Calculated properties

formula  space group  system  method  remark  anisotropic component (A∥ − A_iso)/2 of the ⁹¹Zr hyperfine tensor [MHz]
monoclinic ZrO2  P21/c  Ta on Zr's site next to a vacancy of O, charge 0, spin 1/2, on the O site with 4 Zr at a mean 2.21 Å, about C1 symmetry, nucleus: Zr with 7 O at 2.05 to 2.27 Å, 3.42 Å from the atom with the most spin  PBEsol on HSE06 geometries  hardly checked against measurements for such a metal; the isotropic part lacks core polarization  0.58
HfZrO4  No. 7  aluminum–scandium defect pair (Al_Zr–Sc_Hf), polar orthorhombic phase, Hf and Zr in alternate (001) planes, charge -1, spin 1/2, about C1 symmetry, nucleus: Zr with 7 O at 2.01 to 2.41 Å, 2.41 Å from the atom with the most spin  r²SCAN on HSE06 geometries  this charge is never the stable one; the isotropic part lacks core polarization; in a test radical the isotropic part was over 25% off the all-electron value  0.26